First-principles data

- Cs2BaI4 in C2/m: HSE12 calculated E_g 4.70 eV
- Mg7Sb in P-6m2: AM05 (remark: doubtful) density of electronic states g(E) within roughly 0.4 eV on either side of the Fermi level 0.427 states/eV per atom